{"formula": "sublimation 1/4 Ag4(C10H17N2)4(s) → AgC10H17N2(g) (C10H17N2 has SMILES CC1(C)CC2CC(C)(C)[N-]C2=N1)", "case": "molecular crystal, space group Fddd, 2 formula units per primitive cell, an ordered model of a disordered crystal", "xc": "rev-vdW-DF2", "remark": "this method missed its lab check on differences between like compounds; this functional's sublimation energies depend on the pseudopotentials", "energy of sublimation in the static-lattice approximation [kJ mol⁻¹]": 305.4, "latent heat of sublimation at 298 K [kJ mol⁻¹]": 298.0}
{"formula": "clean Si(001)-(2×1) whose top two atomic layers are Ge", "case": "neutral Pb atom on Si's site, 2.36 nm² cell", "xc": "r²SCAN+rVV10", "remark": "includes a rearrangement of the surface", "d̄(Pb–host), third layer, under-row site [Å]": 2.83}
{"formula": "hexagonal La2O3", "sg": "P-3m1", "case": "complex formed by Ge at the La position and the La vacancy, charge -1, spin 1/2, about C1 symmetry, nucleus: Ge with 4 O at 1.76 to 1.79 Å, part of the defect, 3.37 Å from the atom with the most spin", "xc": "r²SCAN on HSE06 geometries", "remark": "this charge is never the stable one; the isotropic part lacks core polarization", "a_iso(⁷³Ge) [MHz]": 3.07, "⁷³Ge axial hyperfine parameter b (defined by A∥ = a + 2b) [MHz]": -0.11}
{"formula": "Ge(100)-(2×1), with one H on each dimer atom", "case": "ordered monolayer of the alkene C13H26O (Ge-H* + R-CH=CH2 → Ge-CH2CH2R*, R = 11-hydroxyundecyl), 3.13 molecules per nm², 1 per cell", "xc": "optB88-vdW on rev-vdW-DF2 geometries", "remark": "not checked against measurements", "per-molecule reaction energy ΔEr (from the uncoated surface and gaseous reactant, ΔEr < 0 favorable) [eV]": -2.74}
{"formula": "fluorinated α-Al2O3 (0001) surface with an F coverage of 10.2 nm⁻²", "case": "ligand transfer F* + AlCl2(CH3) → Cl* + AlFCl(CH3), which hands Cl to a top Al atom (originally bonded to 2 O and 2 F), 1.37 nm² cell", "xc": "r²SCAN+rVV10", "remark": "the starting site has a lower form", "d(Cl–Al) of the new bond in the product [Å]": 2.06}
{"formula": "amorphous ternary oxide containing indium and zinc in a mole ratio of 2 to 1", "case": "O atom (of a hydroxyl; neighbours Zn at 2.05 Å (which has 5 O), In at 2.20 Å (6 O); H at 0.969 Å; 0.97 Å from the defect) at interstitial H (charge +1; as a hydroxyl; nearest metals Zn at 2.4 Å, In at 2.6 Å, In at 2.8 Å, In at 2.8 Å and In at 3.4 Å)", "xc": "r²SCAN", "remark": "not checked against measurements; a learned potential made the glass; includes a lasting rearrangement of the glass; without the cell's charged background, about 0.2 eV higher per unit of positive charge; with the core hole its sign may differ", "O 1s BE shift (initial state only) vs. mean O BE of the defect-free film [eV]": 0.62, "change in the atom's initial-state O 1s binding energy on introducing the defect [eV]": 0.73}
{"formula": "amorphous oxide with a metal composition of In:Ga:Zn = 1:1:2", "case": "H atom (neighbours Ga at 1.66 Å (which has 4 O), In at 2.17 Å (4 O); nearest O at 2.38 and 2.51 Å) at an O vacancy with one H 2.2 Å away (charge 0; as H on metal; the missing O was bonded to 2 Ga and 1 Zn; the metals nearest to the vacant site are Ga at 1.9 Å, Zn at 2.5 Å, Ga at 2.7 Å, Zn at 3.1 Å and Zn at 3.2 Å)", "xc": "LAK on r²SCAN geometries", "remark": "a learned potential made the glass; this form is never the stable one in HSE06", "integrated s spin density within the atom's PAW sphere [electrons]": 0.005}
{"formula": "NbAl3 intermetallic", "sg": "I4/mmm", "case": "D022 structure, under a constant hydrostatic pressure of 8 GPa, in tension along [001], other stresses relaxed, stress and strain counted from the hydrostatic state", "xc": "GGA-PBEsol", "remark": "past the first instability in r2SCAN", "true stress at 35% elongation [GPa]": 38.8}
{"formula": "hydroxylated (101) face of α-cristobalite SiO2 with 4.9 OH nm⁻² present as single silanols", "case": "band of the O-H stretch of weakly hydrogen-bonded OH bonded to Si (the higher in wavenumber of 2 such; 2 modes per cell) at the reacting site before the step Mo(CO)6 → Mo(CO)5* + CO, 1.6 nm² cell", "xc": "rev-vdW-DF2", "remark": "such values missed their lab check in r2SCAN+rVV10", "harmonic freq. (intensity-weighted avg.) [1/cm]": 3621}
{"formula": "pre-reaction complex of the gas-phase protolysis Ti(CH3)Cl3 + CH3CH(CH3)OH → Ti(CH3CH(CH3)O)(CH3)Cl2 + HCl", "case": "singlet", "xc": "ωB97X-D3(BJ)", "entropy change from the isolated reactants at 298 K and 1 bar [J/(mol K)]": -168.5, "Hirshfeld fragment charge (first reactant) [e]": -0.24}
{"formula": "Co adsorbed on free-standing monolayer 1T-HfS2", "xc": "r²SCAN+rVV10+SOC", "remark": "such values missed their lab check", "(2+/1+) defect level above the top of the valence band [eV]": -0.44, "(2+/1+) defect level below the bottom of the conduction band [eV]": 2.00, "vacuum-referenced (+2/+1) charge transition level [eV]": -7.08}
{"formula": "AlN(10-10), with one NH2 on each top Al and one H on each top N", "case": "band of the bend of NH bonded to three Al (the 4th highest in wavenumber of 4 such; 2 modes per cell) at the reacting site before the step N-H* + N-Hf(NH2)3* → (N)2Hf(NH2)2* + NH3 (earlier: HfCl4 binds at N-H and loses Cl as HCl, then NH3 replaces the grafted group's Cl with NH2, releasing HCl (three times)), 0.9 nm² cell", "xc": "GGA-PBEsol", "remark": "not checked against measurements; another conformer than in r2SCAN+rVV10", "out-of-plane IR intensity per cell [km/mol]": 1.3}